DFT results

Crystal  Space group  Case  Method  Remark  Result
amorphous InGaZnO4 of low density (5.53 g/cm³)  -  Zn atom (bonded to 5 O; 3.82 Å from the defect) at interstitial H (charge +1; as a hydroxyl; nearest metals Zn at 2.4 Å, Ga at 2.6 Å, Ga at 2.6 Å, In at 3.1 Å and Zn at 3.2 Å)  DFT-r2SCAN  such values missed their lab check; a learned potential made the glass  ⁶⁷Zn C_Q -20.4 MHz; η (EFG) 0.39
amorphous InGaO_x (In/Ga = 1/1)  -  O vacancy (charge +1; the missing O was bonded to 1 In and 2 Ga; nearest metals Ga at 1.7 Å, In at 1.9 Å, Ga at 2.6 Å, Ga at 3.3 Å and In at 3.4 Å)  DFT-r2SCAN  not checked against measurements; a learned potential made the glass; this form is never the stable one in HSE06  rms width of the whole ESR spectrum from In, Ga and H hyperfine coupling 210.2 mT; second-moment width √M<sub>2</sub> of the full In, Ga and H ESR hyperfine envelope omitting the nucleus with the largest share of M<sub>2</sub> 33.3 mT; participation ratio P of the spin distribution (~180-atom cell, whole cell = 1) 0.045
SiHN(C(CH3)(NCH(CH3)2))(CH(CH3)2) adsorbed on Si-terminated CoSi2(111)  -  -  rev-vdW-DF2  -  r(Si–H) within the adsorbate 1.50 Å
dissociation of an isolated GeH<sub>2</sub>Br molecule into GeHBr and H⁻ upon capture of a free electron  -  -  PBE0-D3(BJ)//ωB97X-D3(BJ)  not checked against measurements  0 K thermochemical limit for the reaction 1.33 eV
fragmentation of cyclo[C(CH<sub>2</sub>CH<sub>3</sub>)(SiCl)CHCHCHCH] into ethylcyclopentadienyl and SiCl (all species adsorbed) on the Ru/Si-terminated (110) plane of RuSi in its CsCl-type phase  -  -  RPBE//rev-vdW-DF2  not checked against measurements  surface reaction energy ΔE, each adsorbate in its own cell 0.13 eV
rutile-based superlattice of TiO<sub>2</sub> and HfO<sub>2</sub> layered parallel to the (101) plane  -  2/1 cation-layer period, stress-free, P21/c symmetry, axes of the parent rutile cell  DFT-PBEsol  not checked against measurements; the rutile cell can't hold a distortion that may lower it  a 4.666 Å; unit-cell dimension b 4.679 Å; length of lattice vector c 3.036 Å; volume per formula unit 33.14 Å^3; maximum deviation of the cell angles from 90° 0.3 degrees
the gas-phase dissociation GaEtCl2⁺ → GaCl2⁺ + C2H5  -  -  ωB97M-V//ωB97X-D3(BJ)  not checked against measurements  energy change on dissociation at 0 K 1.46 eV
amorphous InZnO_x (In/Zn = 1/5)  -  Zn atom (bonded to 4 O; 3.95 Å from the defect) at an O vacancy holding one H (charge +1; as H on metal; the missing O was bonded to 4 Zn; nearest metals Zn at 2.0 Å, Zn at 2.1 Å, Zn at 2.2 Å, Zn at 2.6 Å and Zn at 3.6 Å)  DFT-r2SCAN  such values missed their lab check; a learned potential made the glass; includes a lasting rearrangement of the glass  ⁶⁷Zn C_Q -21.1 MHz; η (EFG) 0.84
GaAs (F-43m) with Cd on 3.7% of the Ga sites (8.1×10²⁰ cm⁻³)  -  periodic array of neutral dopants, at the undoped r2SCAN lattice, no spin-orbit coupling  HSE06 on r²SCAN geometries  this method missed its lab check  optical band gap widening 0.355 eV; hole optical mass 0.415 m_0; ω<sub>p</sub> (unscreened) 1.65 eV
gas-phase dissociation Ti(OEt)3 → Ti(OEt)2 + OEt  -  -  ωB97M-V//ωB97X-D3(BJ)  not checked against measurements; a structure keeps a stray imaginary mode  0 K bond dissociation energy 4.53 eV
glassy ZrSiO<sub>4</sub>  -  one He atom, single-cell bottleneck in a ring containing 3 zirconium, 2 silicon and 5 oxygen atoms, center-to-nearest-atom distance 1.99 Å in the pristine glass, closest approach 2.15 Å between He and O  PBE0-D3(BJ) on r²SCAN+rVV10 geometries  the same calculation in r2SCAN+rVV10 missed its lab check on average over such films; a learned potential made the glass  permeation activation energy E<sub>P</sub> (maximum along the most favorable pathway through the glass, measured from the free gas) 0.68 eV; activation energy for diffusion, from the most stable site to the top of the easiest path through the glass 0.72 eV
dissociation of an isolated ZrCl<sub>4</sub> molecule into ZrCl<sub>3</sub> and Cl⁻ upon capture of a free electron  -  -  CCSD(T)//ωB97X-D3(BJ)  not checked against measurements  0 K thermochemical limit for the reaction 1.36 eV
reaction MoHCp2* → MoH(Cp)* + (Cp)* on Si-terminated tetragonal MoSi2(112)  -  -  harmonic transition-state theory on rev-vdW-DF2  this method missed its lab check on barriers  log10 k<sub>f</sub>(200 °C) in s⁻¹ 3.6; log10 k<sub>f</sub>(300 °C) in s⁻¹ 5.2; log10 k<sub>f</sub>(400 °C) in s⁻¹ 6.4
polar o-phase (Pca21) HfO<sub>2</sub> (011) film with 8 layers of metal ions and vacuum on both sides  -  polar axis [001], HF-covered surfaces (3 HF/37 Å² each)  PBEsol on r²SCAN+rVV10 geometries  not checked against measurements; includes the effect of the field from its faces' net charge; rough, as the bare film leaves this phase  average adsorption energy E<sub>ads</sub> per HF molecule, referenced to the clean slab (negative if favourable) -1.593 eV
gas-phase dissociative electron attachment e⁻ + ZrCl3(Me-amd) → ZrCl2(Me-amd) + Cl⁻  -  Me-amd: N,N'-dimethylacetamidinato  r²SCAN-D4//ωB97X-D3(BJ)  not checked against measurements  0 K thermochemical limit for the reaction 1.22 eV
gaseous VOCl  -  name: chlorooxovanadium  r²SCAN-D4//ωB97X-D3(BJ)  the singlet is spin-contaminated, so the true gap is probably about twice this  ΔE<sub>elec</sub>(singlet − triplet) 0.18 eV
tantalum substituting for aluminum at the 180-degree domain wall on (11-20) in wurtzite AlN  -  armchair inversion domain wall, charge state q = +2, areal defect density 1/(107 Å²), flat-wall motion  HSE06 on r²SCAN+rVV10 geometries  not checked against measurements  intrinsic domain-wall motion barrier (no defect) for the same wall area 2.017 eV
gas-phase abstraction Co(tmeda)Cl2 + CH3 → Co(tmeda)Cl + CH3Cl  -  tmeda: tetramethylethylenediamine  transition-state theory with Eckart tunneling on ωB97M-V//ωB97X-D3(BJ)  not checked against measurements  log10(k<sub>∞</sub>/cm³ molecule⁻¹ s⁻¹) at 100 °C -27.5; log10(k<sub>∞</sub>/cm³ molecule⁻¹ s⁻¹) at 200 °C -24.7; log10(k<sub>∞</sub>/cm³ molecule⁻¹ s⁻¹) at 300 °C -22.9; log10(k<sub>∞</sub>/cm³ molecule⁻¹ s⁻¹) at 400 °C -21.5
polar Pca2₁ phase of Hf<sub>0.5</sub>Zr<sub>0.5</sub>O<sub>2</sub> with 6.25 cat.% Ta and N on 3.12% of anion sites  -  zero external stress, random alloy modelled by one Hf<sub>15</sub>Zr<sub>15</sub>Ta<sub>2</sub>O<sub>62</sub>N<sub>2</sub> SQS  DFT-HSE06  not checked against measurements  theoretical band gap E<sub>g</sub> (counting any defect levels) 5.00 eV
gas-phase dissociative ionization e⁻ + GaMe2(NH3) → GaMe2 + NH3⁺ + 2 e⁻  -  -  PBE0-D3(BJ)//ωB97X-D3(BJ)  not checked against measurements  0 K thermochemical limit for the reaction 10.57 eV
ZnS  #216  ISF lying in the (111) plane, 3% tensile strain normal to the plane, including the work done against the constant normal stress, periodic repeat of 45 Å  HSE06 on r²SCAN geometries  not checked against measurements  theoretical band gap of the perfect crystal 3.163 eV
Fe-doped m-ZrO<sub>2</sub> (P21/c), 6.25 cat% Fe, with 1.56% compensating O vacancies  -  zero external stress, random alloy modelled by one Zr<sub>30</sub>Fe<sub>2</sub>O<sub>63</sub> SQS  DFT-PBEsol  -  mean static dielectric constant at fixed strain 21.2; lowest eigenvalue of the clamped static dielectric tensor 17.9; intermediate principal component of the static permittivity tensor (clamped) 22.0; largest principal static ε<sub>r</sub> at constant strain 23.6
a-Si<sub>3</sub>N<sub>4</sub> slab terminated by NH<sub>2</sub> (4.3 nm⁻²) and NH (4.3 nm⁻²)  -  reaction [C2H3O2]* + HfCp2Cl2 → Cl* + [C2H3O2]Hf(C5H5)2Cl (HfCp2Cl2 = dichlorobis(cyclopentadienyl)hafnium) at a full inhibitor layer of acetic acid (bound by AcOH + NH2* → C2H3O2* + NH3; 4.3 per nm²), 1.16 nm² supercell, gas pressure 10 Pa  transition-state theory on optB88-vdW//r²SCAN+rVV10  not checked against measurements; from a constrained structure, not a true saddle; its edge-sharing tetrahedra may be unusually reactive; one patch of a glass that a learned potential made; the slab has a lower form; with estimated vibrations  log10 of the net rate per site in s⁻¹ at 150 °C, for this reaction in the absence of competing ones -19.2; log10 of the net rate per site in s⁻¹ at 250 °C, for this reaction in the absence of competing ones -16.0; log10 of the net rate per site in s⁻¹ at 350 °C, for this reaction in the absence of competing ones -13.8
additional O atom in a-Al<sub>60</sub>Ti<sub>40</sub>  -  mean over cells, most stable site half filled in equilibrium with ideal triplet O2 gas  DFT-r2SCAN  not checked against measurements; a learned potential made the glass  log10 of the gas pressure in bar at 25 °C -155.8; log10 of the gas pressure in bar at 100 °C -122.6; log10 of the gas pressure in bar at 400 °C -63.8
initially bare InP(110), after adsorbing 16.3 Cl per nm²  -  1.47 nm² cell  r²SCAN+rVV10  a rebuilt layer, which a real surface needn't reach; from a provisional projection  mean Cl-P ICOHP for added Cl bonded to 1 P -6.52 eV; ICOBI_avg (Cl–P) for added Cl with 1 Cl–P bonds 0.92
C  #227  Cl at an interstitial site (Cl<sub>i</sub>), q = -1, n<sub>def</sub> = 1 × 10²⁰ cm⁻³, no scattering by free carriers  r²SCAN + T-matrix and Boltzmann transport  this method missed its lab check on dopants that give free carriers  κ<sub>L</sub> reduction at 300 K 75 %; extra thermal resistivity at T = 300 K 1.3 m K/kW
TiN(100) (clean surface)  -  C atom (bonded to 2 H, C and I) of intact adsorbed EtI, θ = 0.86 nm⁻²  r²SCAN on r²SCAN+rVV10 geometries  -  atoms-in-molecules (AIM) charge on C in the ground state -0.18 e; net Bader charge of the core-ionized carbon atom, core-hole charge included -1.08 e; number of electrons gained by the adsorbate on core-hole formation from Bader analysis, which overestimates the charge transfer 1.13
amorphous SiO2 with 1.4 free OH per nm²  -  reaction Si* + HfCl4(g) → [1 Hf in Si's place]* + SiCl4(g) at a top Si atom (originally bonded to 4 O), 1.45 nm² cell  r²SCAN+rVV10  not checked against measurements; one patch of a glass that a learned potential made; the site is in a strained three-membered ring; the surface is metastable, as it has a lower form  conversion reaction energy 0.86 eV
a-SiCN:H with 39 at.% H (modeled as Si<sub>36</sub>N<sub>22</sub>C<sub>28</sub>H<sub>54</sub>)  -  reaction Si-C + HBr → Si-Br + H-C of one molecule with one Si-C bond, at one 1.87 Å bond picked for a low product, with the attacked Si bonded to 1 H, 1 N and 2 C, and the leaving C to 4 Si at angles of 104°, 108° and 129° to the bond  r²SCAN+rVV10  this method missed its lab check on reaction energies; the glass is a bond-switching model  product-state energy with the free molecule plus empty glass as the zero of energy (negative = more stable) -1.58 eV
the gas-phase dissociation SiMe2Cl2⁻ → SiMeCl2 + CH3⁻  -  -  ωB97M-V//ωB97X-D3(BJ)  not checked against measurements; the ion is at best metastable  energy change on dissociation at 0 K 3.81 eV
Co(0001) (clean surface)  -  C atom (in CH3; bonded to 3 H, and to 3 Co of the surface; one of 2 alike) of reacted AlMe3 (split into CH3Al (on Co) and 2 × CH3 (on Co)), θ = 1.19 nm⁻²  r²SCAN+rVV10  other products may be lower  internuclear distance of the carbon-hydrogen bond 1.11 Å; shortest C–Co_surf bond distance 2.16 Å; maximum C–Co bond distance to the substrate 2.17 Å; height above the topmost non-hydrogen atom of the adsorbate-free surface 1.7 Å
wurtzite-structure Al<sub>0.75</sub>Sc<sub>0.25</sub>N containing 2.08 at.% magnesium and 2.08 at.% zirconium relative to total cations  -  zero stress, one Al<sub>34</sub>Sc<sub>12</sub>ZrMgN<sub>48</sub> special quasirandom structure (SQS), single-domain  r²SCAN+rVV10  not checked against measurements  33 component of the piezoelectric stress tensor e 2.26 C/m²; 31 component of the piezoelectric stress tensor e -0.71 C/m²; 15 component of the piezoelectric stress tensor e -0.28 C/m²; thin-film piezoelectric stress constant e31,f (clamped) -1.92 C/m²